r2SCAN on r2SCAN+rVV10 geometries gives intact adsorbed RuO4 on aminated monoclinic HfO2(001) (bridging NH2: 3.8 nm⁻², bridging OH: 3.8 nm⁻²) (θ = 0.95 nm⁻²) (remark: the surface is metastable, as it has a lower form) a change in vacuum level on adsorption (after minus before) of 0.18 eV.
r2SCAN on r2SCAN+rVV10 geometries predicts that the adsorbed product of the step O-Zr(C5H5)(NMe2)2* → O-ZrH(C5H5)(NMe2)* + MeN=CH2 (earlier: ZrCp(NMe2)3 binds at O-H and loses NMe2 as HNMe2) on hydroxylated monoclinic ZrO2 (-111) facet with 4.5 μ-OH groups per nm² (θ = 0.75 nm⁻²) (remark: the product may have lower forms) has a change in vacuum level on adsorption (after minus before) of -0.07 eV.